{"formula": "Mg2PdH4", "sg": "#139", "xc": "r2SCAN", "mean atomic volume [A^3/atom]": 9.1}
{"formula": "BeGa2Te3Se", "sg": "#1", "xc": "OFR2", "formation energy [eV atom⁻¹]": -0.45}